Computed values

| Crystal | Symmetry | Theory | Result |
|---|---|---|---|
| YNiRuB2 | I-4m2 | r²SCAN | B 2p orbital occupancy per atom 2.5; occupied B 2p band center relative to the Fermi level -3.65 eV |
| C6H16Cl4N2O4Pd | P-1 | r2SCAN+rVV10 | C 2p orbital occupancy per atom 2.5; C 2p-band center vs. VBM (occupied states) -5.52 eV; O 2p orbital occupancy per atom 4.6; O 2p-band center vs. VBM (occupied states) -4.62 eV; Cl 3p orbital occupancy per atom 5.5; Cl 3p-band center vs. VBM (occupied states) -2.07 eV |